Crystal  System  Theory  Remark  ¹⁷O quadrupole coupling constant (C_Q) [MHz]
InGaZnO4 (amorphous, low density, 5.24 g/cm³)  O atom (bonded to 2 In and 2 Zn; 2.63 Å from the defect) at interstitial H (charge +1; as a hydroxyl; nearest metals Zn at 2.4 Å, Zn at 2.4 Å, In at 2.7 Å, In at 2.7 Å and In at 2.7 Å)  HSE06 on r²SCAN geometries  such values missed their lab check; a learned potential made the glass  -1.26